With r2SCAN, we obtain for an O atom (bonded to 1 In, 1 Ga and 2 Zn; 3.36 Å from the defect) at interstitial H (charge -1; as a hydroxyl; nearest metals In at 2.6 Å, In at 2.6 Å, In at 2.8 Å, Zn at 3.1 Å and In at 3.2 Å) in amorphous In-Ga-Zn oxide (In:Ga:Zn = 2:2:1) (remark: such values missed their lab check; a learned potential made the glass; metals trap two of the electrons, and in HSE06 such forms are almost never as stable as charge +1; includes a lasting rearrangement of the glass) a ¹⁷O C_Q of 3.06 MHz and an electric field gradient asymmetry parameter of 0.38.
With PBEsol, we obtain for interstitial O atom in a TiN(111)/amorphous HfO2/TiN(111) structure with 5.2 O/nm² added (at interface 1, 1.3 Å away from the last atomic plane of the electrode, 8.6×10¹³ cm⁻²) (remark: one site in one model; the defect moves or rebonds away from this site; includes a wider rearrangement of the stack; not checked against measurements) an E^f at E_F of the metal electrode, vs. O2 molecules of -5.27 eV.
Calculations on the dissociative attachment process e + TaF3(NH2) → F⁻ + TaF2(NH2) in the gas phase with PBE0-D3(BJ)//ωB97X-D3(BJ) (remark: not checked against measurements) yield a minimum energy thermochemically required for the reaction at 0 K of 2.57 eV.
Calculations on the reaction O-SiH2(NHtBu)* + H2O → O-SiH2(OH)* + tBuNH2 (co-reactant's ligand exchange; following O-H* + SiH2(NHtBu)2 → O-SiH2(NHtBu)* + tBuNH2; the grafted Si is bonded to one O of the surface) on amorphous SiO2 with 4.1 OH per nm² (1.45 nm² cell) with ωB97M-V//r2SCAN+rVV10 with a CCSD(T) cluster correction (remark: not checked against measurements; one patch of a glass that a learned potential made) yield an E_ads before reaction (negative = bound) of -0.42 eV and a reaction energy from separated reactants to separated products of -0.21 eV.